* gas-phase reaction IrCp(CO)(NMe3) → IrCp(CO) + NMe3: a collision-limit estimate on r²SCAN-D4//PBE0-D3(BJ) (remark: not checked against measurements; a ground state's spin is unsure) log10 of an upper bound on the high-pressure rate constant in s⁻¹ (200 °C) 3.3, log10 of an upper bound on the high-pressure rate constant in s⁻¹ (300 °C) 6.1, log10 of an upper bound on the high-pressure rate constant in s⁻¹ (400 °C) 8.1
* gas-phase reaction AuMe3(py) → AuMe3 + pyridine, py: pyridine: a collision-limit estimate on ωB97M(2)//PBE0-D3(BJ) (remark: not checked against measurements) log10 of an upper bound on the high-pressure rate constant in s⁻¹ (200 °C) 4.6, log10 of an upper bound on the high-pressure rate constant in s⁻¹ (300 °C) 7.2, log10 of an upper bound on the high-pressure rate constant in s⁻¹ (400 °C) 8.9
* gas-phase reaction BCl(NH2)2 → BCl(NH2) + NH2: a collision-limit estimate on PBE0-D3(BJ) (remark: not checked against measurements) log10 of an upper bound on the high-pressure rate constant in s⁻¹ (200 °C) -39.0, log10 of an upper bound on the high-pressure rate constant in s⁻¹ (300 °C) -29.0, log10 of an upper bound on the high-pressure rate constant in s⁻¹ (400 °C) -21.9
* gas-phase reaction LaCl2Br → LaCl2 + Br: a collision-limit estimate on ωB97M(2)//PBE0-D3(BJ) (remark: not checked against measurements) log10 of an upper bound on the high-pressure rate constant in s⁻¹ (200 °C) -33.8, log10 of an upper bound on the high-pressure rate constant in s⁻¹ (300 °C) -25.0, log10 of an upper bound on the high-pressure rate constant in s⁻¹ (400 °C) -18.9
* the gas-phase reaction CH2 → CH + H: a collision-limit estimate on CCSD(T)//PBE0-D3(BJ) (remark: not checked against measurements) log10 of an upper bound on the high-pressure rate constant in s⁻¹ (200 °C) -30.1, log10 of an upper bound on the high-pressure rate constant in s⁻¹ (300 °C) -22.1, log10 of an upper bound on the high-pressure rate constant in s⁻¹ (400 °C) -16.4
* gas-phase reaction BH2(OH) → BH2 + OH: a collision-limit estimate on PBE0-D3(BJ) (remark: not checked against measurements) log10 of an upper bound on the high-pressure rate constant in s⁻¹ (200 °C) -50.6, log10 of an upper bound on the high-pressure rate constant in s⁻¹ (300 °C) -38.6, log10 of an upper bound on the high-pressure rate constant in s⁻¹ (400 °C) -30.2
* gas-phase reaction ZnCl(OSiH3) → ZnCl + OSiH3: a collision-limit estimate on ωB97M(2)//PBE0-D3(BJ) (remark: not checked against measurements) log10 of an upper bound on the high-pressure rate constant in s⁻¹ (200 °C) -30.0, log10 of an upper bound on the high-pressure rate constant in s⁻¹ (300 °C) -21.6, log10 of an upper bound on the high-pressure rate constant in s⁻¹ (400 °C) -15.7
* the gas-phase reaction BH2(SiH3) → BH2 + SiH3: a collision-limit estimate on ωB97M-V//PBE0-D3(BJ) (remark: not checked against measurements) log10 of an upper bound on the high-pressure rate constant in s⁻¹ (200 °C) -23.0, log10 of an upper bound on the high-pressure rate constant in s⁻¹ (300 °C) -15.9, log10 of an upper bound on the high-pressure rate constant in s⁻¹ (400 °C) -11.0
* gas-phase reaction BeMe2 → BeMe + Me: a collision-limit estimate on ωB97M-V//PBE0-D3(BJ) (remark: not checked against measurements) log10 of an upper bound on the high-pressure rate constant in s⁻¹ (200 °C) -27.2, log10 of an upper bound on the high-pressure rate constant in s⁻¹ (300 °C) -19.4, log10 of an upper bound on the high-pressure rate constant in s⁻¹ (400 °C) -13.9
* gas-phase reaction Ge(NMe2)2(OiPr)2 → Ge(NMe2)2(OiPr) + OiPr: a collision-limit estimate on r²SCAN-D4//PBE0-D3(BJ) (remark: not checked against measurements) log10 of an upper bound on the high-pressure rate constant in s⁻¹ (200 °C) -17.6, log10 of an upper bound on the high-pressure rate constant in s⁻¹ (300 °C) -10.8, log10 of an upper bound on the high-pressure rate constant in s⁻¹ (400 °C) -6.0
* gas-phase reaction Sc(allyl)3 → Sc(allyl)2 + allyl: a collision-limit estimate on PBE0-D3(BJ) (remark: not checked against measurements) log10 of an upper bound on the high-pressure rate constant in s⁻¹ (200 °C) -11.1, log10 of an upper bound on the high-pressure rate constant in s⁻¹ (300 °C) -5.8, log10 of an upper bound on the high-pressure rate constant in s⁻¹ (400 °C) -2.1
* the gas-phase reaction ScCp2(NCO) → ScCp2 + NCO: a collision-limit estimate on PBE0-D3(BJ) (remark: not checked against measurements) log10 of an upper bound on the high-pressure rate constant in s⁻¹ (200 °C) -34.1, log10 of an upper bound on the high-pressure rate constant in s⁻¹ (300 °C) -24.9, log10 of an upper bound on the high-pressure rate constant in s⁻¹ (400 °C) -18.4
* gas-phase reaction CoCp(cod) → CoCp + cod, cod: 1,5-cyclooctadiene: a collision-limit estimate on PBE0-D3(BJ) (remark: not checked against measurements) log10 of an upper bound on the high-pressure rate constant in s⁻¹ (200 °C) -6.2, log10 of an upper bound on the high-pressure rate constant in s⁻¹ (300 °C) -1.5, log10 of an upper bound on the high-pressure rate constant in s⁻¹ (400 °C) 1.7
* the gas-phase reaction GeH3I → GeH2I + H: a collision-limit estimate on ωB97M(2)//PBE0-D3(BJ) (remark: not checked against measurements) log10 of an upper bound on the high-pressure rate constant in s⁻¹ (200 °C) -20.6, log10 of an upper bound on the high-pressure rate constant in s⁻¹ (300 °C) -14.0, log10 of an upper bound on the high-pressure rate constant in s⁻¹ (400 °C) -9.4
* gas-phase reaction In(triaz) → In + triaz, triaz: 1,3-diisopropyltriazenido: a collision-limit estimate on r²SCAN-D4//PBE0-D3(BJ) (remark: not checked against measurements; spin-orbit coupling is treated only roughly) log10 of an upper bound on the high-pressure rate constant in s⁻¹ (200 °C) -14.1, log10 of an upper bound on the high-pressure rate constant in s⁻¹ (300 °C) -8.7, log10 of an upper bound on the high-pressure rate constant in s⁻¹ (400 °C) -4.9
* gas-phase reaction SiMeF3 → SiF3 + Me: a collision-limit estimate on ωB97M(2)//PBE0-D3(BJ) (remark: not checked against measurements) log10 of an upper bound on the high-pressure rate constant in s⁻¹ (200 °C) -29.0, log10 of an upper bound on the high-pressure rate constant in s⁻¹ (300 °C) -20.7, log10 of an upper bound on the high-pressure rate constant in s⁻¹ (400 °C) -14.9